Calculated properties

| formula | symmetry | case | method | lowest zone-center optical phonon frequency (negative if imaginary) [1/cm] |
|---|---|---|---|---|
| CaMg2AsBi | No. 156 | - | PET-OMat-S+D3(BJ) (machine-learned potential) | 81.96 |
| ordered Ge0.25Si0.75 | No. 115 | +3.6% (100) biaxial strain | PBEsol | 125.7 |
| CdZnSe2 | R3m | +4.5% biaxial strain in the (0001) plane, other dimensions held | PBEsol | 45.93 |
| LuTaO4 | Cmmm | - | MACE-MPA-0 (machine-learned potential) | -83.23 |